| Compound | Space group | System | Functional | Remark | Result |
|---|---|---|---|---|---|
| GeTa2C2Sn | I-4m2, No. 119 | - | DFT-LDA | without LO-TO splitting | highest-frequency Γ mode without LO–TO splitting 670 cm⁻¹ |
| Ag2TaAsO6 | P-1, No. 2 | with the lattice vectors of Ag2VAsO6 | r2SCAN meta-GGA | without LO-TO splitting | highest-frequency Γ mode without LO–TO splitting 945 cm⁻¹ |
| Ta3AsP2 | Fdd2 | - | DFT-LDA | doubtful: it includes the strain energy of another functional's geometry | E_form -0.9 eV atom⁻¹ |
| InGa2AlP4 | P-4m2, No. 115 | +1% (001) biaxial strain | GFN1-xTB (tight binding) | - | strain energy per atom 1.358 meV per atom; average in-plane stress (tensile positive) 0.936 GPa |
| CsRbN3I | P4212, No. 90 | - | r2SCAN+D3(BJ) | - | volume per atom 28 Å^3/atom |
| Al4CN2O | I-42m, No. 121 | - | sX-LDA | - | calculated band-gap energy 2.7 eV |
| Zr2SSeTe2 | R3m | - | HISS | - | calculated E_g (direct) 1.499 eV |
| Ga3AlBAs5 | R3m, No. 160 | - | HISS+SOC | - | volume per atom 21 Å^3/atom |
| WTaC2 | Pmm2, No. 25 | - | DFT (PBEsol) | without LO-TO splitting | highest-frequency Γ mode without LO–TO splitting 652 cm⁻¹ |
| ordered Mg0.75Hg0.25S | Cmmm, No. 65 | - | r2SCAN meta-GGA | - | calculated E_g (direct) 0.628 eV |
| KTlPdCl3Br | Pm, No. 6 | - | PET-OMat-S (machine-learned potential) | - | bulk elastic modulus 12 GPa |
| Cu2HgSiSSe3 | Cm, No. 8 | - | HSE06 hybrid DFT | - | calculated band-gap energy 1.2 eV |